With HISS, we obtain for orthorhombic ordered Mo₀.₅W₀.₅O₃ (space group Pma2) an ω_max(Γ) of the simulation cell of 1105 1/cm.
Calculations on Pb2Sn2Te2SSe (space group Cm) with r2SCAN yield an ω_max(Γ) of the simulation cell of 201.8 1/cm and an excess enthalpy over a mechanical mixture of Cm Pb₂Sn₂S₃Se and Cm Pb₂Sn₂Te₃Se of 14.62 meV/atom.
With PET-MAD-S 1.6 (machine-learned potential), we obtain for hexagonal ordered Al₀.₂₅In₀.₇₅ (space group P6₃/mmc) an ω_max(Γ) of the simulation cell of 147.2 1/cm.
Calculations on cubic ordered GaAs₀.₂₅P₀.₇₅ (space group P4̄3m) with r2SCAN yield an ω_max(Γ) of the simulation cell of 358.0 1/cm and an excess enthalpy over a mechanical mixture of F4̄3m GaP and F4̄3m GaAs of 6.204 meV/atom.
With PBEsol, we obtain for Cu4In3AuSn4 (space group I-42m) an ω_max(Γ) of the simulation cell of 190.6 1/cm.
Calculations on triclinic W₃NbMo₂Ru₃Ni₃ (space group P1̄) with r2SCAN yield an ω_max(Γ) of the simulation cell of 255.7 1/cm and an excess enthalpy over a mechanical mixture of Pmmm WMoRuNi and Pmmm WNbRuNi of -4.606 meV/atom.
Calculations on monoclinic ordered Mo₀.₂₅W₀.₇₅O₃ (space group Pm) with HISS yield an ω_max(Γ) of the simulation cell of 1113 1/cm.
With PBEsol, we obtain for monoclinic Zr₃SnO₈ (zirconium tin oxide) (space group Cm) an ω_max(Γ) of the simulation cell of 823.1 1/cm and an excess enthalpy over a mechanical mixture of C2/m SnO₂ and C2/m ZrO₂ of -2.642 meV/atom.